DFT results

1. low-density amorphous structure of InGaZnO4 at 4.75 grams per cubic centimetre, Zn atom (bonded to 4 O; 3.87 Å from the defect) at an O vacancy holding one H (charge -1; as H on metal; the missing O was bonded to 2 In and 1 Ga; nearest metals Ga at 1.8 Å, In at 2.2 Å, Zn at 2.7 Å, Ga at 3.0 Å and In at 3.2 Å): r²SCAN (remark: not checked against measurements; a learned potential made the glass; it may ionize in a larger cell; metals trap two of the electrons, and in HSE06 such forms are almost never as stable as charge +1; without the cell's charged background, about 0.2 eV higher per unit of positive charge; with the core hole its sign may differ) Zn 1s XPS binding energy shift (initial-state approximation) referenced to the mean of all Zn sites in the defect-free film -0.36 eV, initial-state ΔBE(Zn 1s) vs. the same atom without the defect -0.66 eV
2. non-crystalline In–Ga–Zn oxide with [In]:[Ga]:[Zn] = 1:2:1, Zn atom (bonded to 5 O; 2.74 Å from the defect) at interstitial H (charge +1; as a hydroxyl; nearest metals Ga at 2.5 Å, In at 2.7 Å, Zn at 2.7 Å, In at 2.9 Å and Ga at 2.9 Å): r²SCAN (remark: not checked against measurements; a learned potential made the glass; without the cell's charged background, about 0.2 eV higher per unit of positive charge; with the core hole its sign may differ) Zn 1s XPS binding energy shift (initial-state approximation) referenced to the mean of all Zn sites in the defect-free film 0.08 eV, initial-state ΔBE(Zn 1s) vs. the same atom without the defect 0.07 eV
3. amorphous In-Zn oxide (In:Zn = 1:3), Zn atom (bonded to 4 O; 3.96 Å from the defect) at interstitial H (charge -1; as a hydroxyl; nearest metals In at 2.4 Å, Zn at 2.5 Å, Zn at 2.6 Å, Zn at 2.8 Å and Zn at 2.9 Å): r²SCAN (remark: not checked against measurements; a learned potential made the glass; it may ionize in a larger cell; metals trap two of the electrons, and in HSE06 such forms are almost never as stable as charge +1; includes a lasting rearrangement of the glass; without the cell's charged background, about 0.2 eV higher per unit of positive charge; with the core hole its sign may differ) Zn 1s XPS binding energy shift (initial-state approximation) referenced to the mean of all Zn sites in the defect-free film 0.49 eV, initial-state ΔBE(Zn 1s) vs. the same atom without the defect 0.16 eV